Computed values

ScTaRu2 in Fm-3m, neutral tantalum-site vacancy (V_Ta) / r2SCAN with the RPA's correction / V_Ta formation energy (RPA-corrected): 4.25 eV